Formula & Space group & System & Functional & Remark & log10 of the phosphorus solubility (atoms per host atom) at 100 °C & log10 of the phosphorus solubility (atoms per host atom) at 400 °C & log10 of the phosphorus solubility (atoms per host atom) at 800 °C \\
\hline
orthorhombic RhSi (rhodium silicide) & Pnma & P_i defect, P on the Si site with the host atom pushed off it, p(PH3) = p(H2) = 1 bar, assuming no compound formation & r²SCAN & not checked against measurements; the lowest interstitial has a host atom off its site, which may take a high barrier to reach; in the undisturbed crystal it would dissolve less, bind to vacancies more strongly and perhaps move faster & -32.2 & -17.4 & -10.4 \\
IrSi & Pnma & interstitial P, P takes a site of Si and pushes that atom out, under 1 bar each of PH3 and H2, if no compound forms & r2SCAN+rVV10 on rescaled r2SCAN geometries & not checked against measurements; the lowest interstitial has a host atom off its site, which may take a high barrier to reach; in the undisturbed crystal it would dissolve less, bind to vacancies more strongly and perhaps move faster & -23.3 & -12.5 & -7.3 \\
hexagonal TaN (tantalum nitride) & P-6m2 & P_i defect, P on the N site with the host atom pushed off it, p(PH3) = p(H2) = 1 bar, assuming no compound formation & r²SCAN & not checked against measurements; the small cell strains the interstitial, raising its energy & -96.8 & -53.3 & -33.0 \\